Simulation summary

At the harmonic transition-state theory on r2SCAN+rVV10//rev-vdW-DF2 level, CH3NC(CH3)NCH* dissociation to CH3NC(CH3)NC* + H* at the (0001) surface of cobalt (remark: the same calculation in rev-vdW-DF2 missed its lab check on barriers) shows a base-10 logarithm of the forward reaction rate constant in s⁻¹ at 200 °C of -0.3, a base-10 logarithm of the forward reaction rate constant in s⁻¹ at 300 °C of 1.9, a base-10 logarithm of the forward reaction rate constant in s⁻¹ at 400 °C of 3.4 and a log10(k_rev/s⁻¹) at 300 °C, per site at unit coverages of 0.1.
According to harmonic transition-state theory on rev-vdW-DF2, the decomposition of surface-bound SiH3Cl to surface-bound SiH2Cl and H on Si-terminated IrSi(011) (b < a < c) bearing an Cl precoverage of 8.9 per nm² (1.57 nm² of surface per periodic cell) (remark: this method missed its lab check on clean surfaces' barriers; the saddle has no imaginary mode on a rigid slab; DFT didn't follow the whole path) has a base-10 logarithm of the forward reaction rate constant in s⁻¹ at 200 °C of 5.9, a base-10 logarithm of the forward reaction rate constant in s⁻¹ at 300 °C of 6.8 and a base-10 logarithm of the forward reaction rate constant in s⁻¹ at 400 °C of 7.4.
At the harmonic transition-state theory on rev-vdW-DF2 level, the reaction SiH2Cl2* → SiH2Cl* + Cl* on Si-terminated PtSi(011) (axes b < a < c) precovered with 3.8 CH2CHCH2 per nm² (1.58 nm² cell) (remark: this method missed its lab check on clean surfaces' barriers; the barrier may be too high, as the path starts above the reactants' lowest state; the layer rearranges into a higher form than its reference, and a lower one may exist) shows a base-10 logarithm of the forward reaction rate constant in s⁻¹ at 200 °C of 0.0, a base-10 logarithm of the forward reaction rate constant in s⁻¹ at 300 °C of 2.0, a base-10 logarithm of the forward reaction rate constant in s⁻¹ at 400 °C of 3.4, a log10(k_rev/s⁻¹) at 300 °C, per site at unit coverages of -2.9 and a base-10 logarithm of the reaction probability per incident gas molecule at 300 °C, if not blocked by the layer of -10.4.
According to harmonic transition-state theory on RPBE//rev-vdW-DF2, MoOCl4* → MoOCl3* + Cl* on Mo(321) precovered with 5.4 Si/nm² (1.11 nm² of surface per periodic cell) (remark: it may split as it lands; may be too fast, as any rise to the separated fragments isn't counted; further bonds break past the saddle) has a base-10 logarithm of the forward reaction rate constant in s⁻¹ at 200 °C of 11.0, a base-10 logarithm of the forward reaction rate constant in s⁻¹ at 300 °C of 11.3 and a base-10 logarithm of the forward reaction rate constant in s⁻¹ at 400 °C of 11.5.
According to harmonic transition-state theory on optB88-vdW//rev-vdW-DF2, the reaction Ru(CH2CHCHCH2)(PhEt)* → Ru(cyclo[C(CHCH3)CHCHCHCHCH])(CH2CHCHCH2)* + H* on Ru(10-11) (PhEt: ethylbenzene) (remark: the same calculation in rev-vdW-DF2 missed its lab check on barriers; an adsorbate's ring lies on the surface, and has nearly left its metal) has a base-10 logarithm of the forward reaction rate constant in s⁻¹ at 200 °C of 6.8, a base-10 logarithm of the forward reaction rate constant in s⁻¹ at 300 °C of 7.8 and a base-10 logarithm of the forward reaction rate constant in s⁻¹ at 400 °C of 8.5.
At the harmonic transition-state theory on RPBE//rev-vdW-DF2 level, surface step Al(CH3CH(CH2)CH3)2(CH2CHCH2)* → Al(CH3CH(CH2)CH3)2* + CH2CHCH2*, Ni2Al3(10-11), Al termination shows a base-10 logarithm of the forward reaction rate constant in s⁻¹ at 200 °C of 13.0, a base-10 logarithm of the forward reaction rate constant in s⁻¹ at 300 °C of 12.9, a base-10 logarithm of the forward reaction rate constant in s⁻¹ at 400 °C of 12.9, a log10(k_rev/s⁻¹) at 300 °C, per site at unit coverages of 7.0 and a log10 of the reactive uptake coefficient per gas-surface collision at T = 300 °C of -0.2.
At the harmonic transition-state theory on rev-vdW-DF2 level, the reaction IrO(Cp)* → Ir(Cp)* + O* on Ir(111) (remark: this method missed its lab check on barriers; an adsorbate's ring lies on the surface, and has nearly left its metal; the barrier may be far too high, as the path may not begin at the reactant's lowest pose) shows a base-10 logarithm of the forward reaction rate constant in s⁻¹ at 200 °C of 7.4, a base-10 logarithm of the forward reaction rate constant in s⁻¹ at 300 °C of 8.6 and a base-10 logarithm of the forward reaction rate constant in s⁻¹ at 400 °C of 9.5.
At the harmonic transition-state theory on r2SCAN+rVV10//rev-vdW-DF2 level, the elementary step RuCl4* → RuCl3* + Cl* on the Cl-precovered (5.6 per nm²) Al-terminated RuAl(100) surface (1.07 nm² of surface per periodic cell) (remark: the same calculation in rev-vdW-DF2 missed its lab check on clean surfaces' barriers; the barrier may be too high, as the path starts above the reactants' lowest state; the layer rearranges into a higher form than its reference, and a lower one may exist; the search may have missed a lower arrangement of the layer; may be too fast, as any rise to the separated fragments isn't counted; may be bound too weakly, as this method favours another spin) shows a base-10 logarithm of the forward reaction rate constant in s⁻¹ at 200 °C of 2.8, a base-10 logarithm of the forward reaction rate constant in s⁻¹ at 300 °C of 4.7, a base-10 logarithm of the forward reaction rate constant in s⁻¹ at 400 °C of 6.0 and a base-10 logarithm of the reaction probability per incident gas molecule at 300 °C, if not blocked by the layer of 0.0.
At the harmonic transition-state theory on optB88-vdW//rev-vdW-DF2 level, CH3CH(CH3)OH* → CH3CH(CH3)O* + H* on Si/Ti-terminated Ti5Si3(0001) (remark: the same calculation in rev-vdW-DF2 missed its lab check on barriers; the program warned about an electronic state; the saddle is mainly another motion than the bond's breaking) shows a base-10 logarithm of the forward reaction rate constant in s⁻¹ at 200 °C of 11.4, a base-10 logarithm of the forward reaction rate constant in s⁻¹ at 300 °C of 11.4, a base-10 logarithm of the forward reaction rate constant in s⁻¹ at 400 °C of 11.5, a log10(k_rev/s⁻¹) at 300 °C, per site at unit coverages of -14.7 and a log10 of the reactive uptake coefficient per gas-surface collision at T = 300 °C of 0.0.
According to harmonic transition-state theory on rev-vdW-DF2, Pt(C2H4)F5* dissociation into PtF5* and C2H4* on Pt(111) (remark: this method missed its lab check on barriers) has a base-10 logarithm of the forward reaction rate constant in s⁻¹ at 200 °C of 0.6, a base-10 logarithm of the forward reaction rate constant in s⁻¹ at 300 °C of 3.2, a base-10 logarithm of the forward reaction rate constant in s⁻¹ at 400 °C of 5.0 and a log10(k_rev/s⁻¹) at 300 °C, per site at unit coverages of -0.7.
At the harmonic transition-state theory on RPBE//rev-vdW-DF2 level, the reaction Co(CO)3(NO)* → Co(CO)3* + NO* on Al/Co-terminated CoAl(110) precovered with 14.3 Al per nm² (0.91 nm² cell) (remark: the surface itself rearranges; the layer rearranges into a lower form than its reference; an adsorbed state may be short-lived; only an estimate, as no saddle converged; may be too fast, as any rise to the separated fragments isn't counted) shows a base-10 logarithm of the forward reaction rate constant in s⁻¹ at 200 °C of 8.3, a base-10 logarithm of the forward reaction rate constant in s⁻¹ at 300 °C of 9.1 and a base-10 logarithm of the forward reaction rate constant in s⁻¹ at 400 °C of 9.7.
According to harmonic transition-state theory on RPBE//rev-vdW-DF2, the reaction Rh(CH2CHCHCH2)(Cp)* → Rh(CH2CHCHCH2)* + (Cp)* on Rh(100) (remark: an adsorbate's ring lies on the surface, and has nearly left its metal; it probably has a faster way to split) has a base-10 logarithm of the forward reaction rate constant in s⁻¹ at 200 °C of 7.3, a base-10 logarithm of the forward reaction rate constant in s⁻¹ at 300 °C of 8.3 and a base-10 logarithm of the forward reaction rate constant in s⁻¹ at 400 °C of 9.0.